Mo2TiS3Se3 (R3) was studied in r²SCAN+rVV10, where its ρ_calc equals 5.444 g/cm³, its mean nearest-neighbor separation equals 2.446 Å, its unit-cell parameter a equals 5.747 Å, its c equals 18.33 Å and its ⟨dNN⟩ (Mo site, 6-fold coordination) equals 2.487 Å.
Within r2SCAN, Ba2AgSb (R3m) is found to have a ρ_calc of 4.708 g/cm³, a mean nearest-neighbor separation of 3.466 Å, a unit-cell parameter a of 4.997 Å, a c of 24.68 Å and a ⟨dNN⟩ (Sb site, 6-fold coordination) of 3.422 Å.
Within r2SCAN, WCoP (P-62m) is found to have a ρ_calc of 12.63 g/cm³, a mean nearest-neighbor separation of 2.246 Å, a unit-cell parameter a of 5.749 Å, a c of 3.773 Å and a ⟨dNN⟩ (W site, 15-fold coordination) of 2.747 Å.
Within r2SCAN, Sn5C (P-6m2) is found to have a ρ_calc of 5.869 g/cm³, a mean nearest-neighbor separation of 2.531 Å, a unit-cell parameter a of 4.268 Å, a c of 21.73 Å and an average distance from the Sn site to its first coordination shell of 2.697 Å.
Measurements on unstrained InSe (phase not stated) find a density of 5.55 g/cm³. Within r2SCAN, B1 indium monoselenide (uniaxial [001] strain of +3%) is found to have a ρ_calc of 6.341 g/cm³, a mean nearest-neighbor separation of 2.899 Å, a shortest In nearest-neighbour distance of 2.899 Å, a longest In bond length in the first coordination shell of 3.019 Å and a mean transverse strain ε_trans of -1.109 %.
Within PBEsol, LaAlF6 (R-3) (remark: doubtful) is found to have a ρ_calc of 3.359 g/cm³, a unit-cell parameter a of 5.790 Å and a c of 14.30 Å.
Sc2InAl3N6 (Pm) was studied in HSE06, where its ρ_calc equals 5.134 g/cm³, its mean nearest-neighbor separation equals 2.089 Å, its unit-cell parameter a equals 5.263 Å, its unit-cell parameter b equals 3.040 Å, its c equals 7.474 Å and its cell angle beta (conventional cell) equals 90.10 deg.
Na2Mg2Si2O7 (P-31m) was studied in r2SCAN, where its ρ_calc equals 3.155 g/cm³, its mean nearest-neighbor separation equals 1.854 Å, its unit-cell parameter a equals 4.988 Å, its c equals 6.418 Å and its ⟨dNN⟩ (Na site, 20-fold coordination) equals 2.968 Å.
Zn4SnGe3N8 (P1) was studied in HSE06, where its ρ_calc equals 6.207 g/cm³, its mean nearest-neighbor separation equals 1.910 Å, its unit-cell parameter a equals 5.250 Å, its unit-cell parameter b equals 5.552 Å, its c equals 6.517 Å and its mean separation ⟨d⟩ between germanium and its 4 closest neighbors equals 1.865 Å.
Ti6Al2O (P-3m1) was studied in r2SCAN, where its ρ_calc equals 4.392 g/cm³, its mean nearest-neighbor separation equals 2.255 Å, its unit-cell parameter a equals 5.777 Å, its c equals 4.672 Å and its ⟨dNN⟩ (Al site, 12-fold coordination) equals 2.872 Å.
GaSiCN (P3m1) was studied in r2SCAN, where its ρ_calc equals 4.768 g/cm³, its mean nearest-neighbor separation equals 1.854 Å, its unit-cell parameter a equals 3.118 Å, its c equals 5.123 Å and its ⟨dNN⟩ (Ga site, 4-fold coordination) equals 1.968 Å.
Within r2SCAN, SbInO3 (Pnma) is found to have a ρ_calc of 7.017 g/cm³, a mean nearest-neighbor separation of 2.055 Å, a unit-cell parameter a of 6.158 Å, a unit-cell parameter b of 8.007 Å, a c of 5.464 Å and a mean separation ⟨d⟩ between antimony and its 3 closest neighbors of 2.032 Å.
VMo (Imma) was studied in r2SCAN, where its ρ_calc equals 8.495 g/cm³, its mean nearest-neighbor separation equals 2.625 Å, its unit-cell parameter a equals 3.067 Å, its unit-cell parameter b equals 4.260 Å, its c equals 8.790 Å and its ⟨dNN⟩ (V site, 14-fold coordination) equals 2.829 Å.
WAl (Pmma) was studied in r2SCAN, where its ρ_calc equals 11.47 g/cm³, its mean nearest-neighbor separation equals 2.704 Å, its unit-cell parameter a equals 4.564 Å, its unit-cell parameter b equals 2.704 Å, its c equals 4.948 Å and its ⟨dNN⟩ (Al site, 12-fold coordination) equals 2.789 Å.
Within r2SCAN, Zr2CN (P3m1) is found to have a ρ_calc of 6.876 g/cm³, a mean nearest-neighbor separation of 2.305 Å, a unit-cell parameter a of 3.291 Å, a c of 16.11 Å and a ⟨dNN⟩ (Zr site, 6-fold coordination) of 2.326 Å.
Within PBEsol, Co5Al4Sn (P4/mmm) is found to have a ρ_calc of 7.248 g/cm³, a mean nearest-neighbor separation of 2.476 Å, a unit-cell parameter a of 2.840 Å, a c of 14.81 Å and a ⟨dNN⟩ (Sn site, 8-fold coordination) of 2.656 Å.